interstitially incorporated H close to where an amorphous HfO2 film meets a single layer of WS2, 0.4 Å into the monolayer WS2 from interface 2, bonded to 1 O at charge +1, bonded to 1 Hf at charge -1 by HISS (remark: one site in one model; one charge is only metastable; the same calculation in HSE06 missed its lab check) -> defect level (+1/0) above the valence band edge of monolayer WS2 4.52 eV, defect level (+1/-1) above the valence band edge of monolayer WS2 2.79 eV